Computed values

compound	space group	method	remark	result
Y6Bi17WO36	P1	r2SCAN	the magnetic order is undecided	largest atomic moment 0.10 μB; magnetisation 0.01 T
Sc₁₁Cu₄In₉	Cmmm	r2SCAN	the magnetic order is undecided	largest atomic moment 0.25 μB; magnetisation 0.00 T; size of the spin polarisation at Fermi level 0.00 %; lead of parallel spins over the best other order -3 meV per magnetic atom
Mg₃₆CoIr₁₇	P4/mmm	r2SCAN	-	largest atomic moment 1.49 μB; magnetisation 0.00 T; size of the spin polarisation at Fermi level 0.00 %; lead of parallel spins over the best other order -129 meV per magnetic atom
Eu₂Br₅	P2₁/m	r²SCAN+rVV10	the magnetic order is undecided	largest atomic moment 6.53 μB; magnetisation 0.69 T; size of the spin polarisation at Fermi level 100 %; lead of parallel spins over the best other order 1 meV per magnetic atom
YbAgS₂	I4₁/amd	r²SCAN+rVV10	-	largest atomic moment 0.59 μB; magnetisation 0.09 T; size of the spin polarisation at Fermi level 86 %; lead of parallel spins over the best other order 4 meV per magnetic atom
Ag₇NiSb₈S₈	P1	r²SCAN+rVV10	-	largest atomic moment 0.76 μB; magnetisation 0.00 T; lead of parallel spins over the best other order -9 meV per magnetic atom
Fe3Ni2N	P4132	r2SCAN	-	largest atomic moment 2.60 μB; magnetisation 1.80 T; size of the spin polarisation at Fermi level 86 %; lead of parallel spins over the best other order 106 meV per magnetic atom
NiSn(BO₃)₂	R3̄	r2SCAN	the magnetic order is undecided	largest atomic moment 1.70 μB; magnetisation 0.00 T; lead of parallel spins over the best other order 0.0 meV per magnetic atom
Au₈Sc₇NbS₁₆	C2/m	r²SCANh	-	largest atomic moment 1.12 μB; magnetisation 0.00 T
CrNi₁₅Sb₄	P4/mmm	r2SCAN	the magnetic order is undecided	largest atomic moment 2.66 μB; magnetisation 0.19 T; size of the spin polarisation at Fermi level 30 %; lead of parallel spins over the best other order 0.0 meV per magnetic atom
ordered NiSn₀.₀₆₂₅Si₀.₉₃₇₅O₃	P1	r²SCAN+U	-	largest atomic moment 1.73 μB; magnetisation 0.00 T; lead of parallel spins over the best other order -1 meV per magnetic atom
InMoO₃	P2₁/m	r²SCAN+U+rVV10	-	largest atomic moment 1.74 μB; magnetisation 0.00 T
LuMoO₃	Pnma	r²SCAN+U	-	largest atomic moment 1.66 μB; magnetisation 0.00 T; lead of parallel spins over the best other order -51.8 meV per magnetic atom
UNi₂Ge₂	I4/mmm	r2SCAN	-	largest atomic moment 2.36 μB; magnetisation 0.00 T; size of the spin polarisation at Fermi level 0.00 %; lead of parallel spins over the best other order -249 meV per magnetic atom
Heusler Fe₂VGa	-	r2SCAN	-	largest atomic moment 2.19 μB; magnetisation 0.00 T; size of the spin polarisation at Fermi level 0.00 %
Sc₆As₂S	P6̄2m	r²SCAN+rVV10	the magnetic order is undecided	largest atomic moment 0.15 μB; magnetisation 0.10 T; size of the spin polarisation at Fermi level 38 %; lead of parallel spins over the best other order 0.0 meV per magnetic atom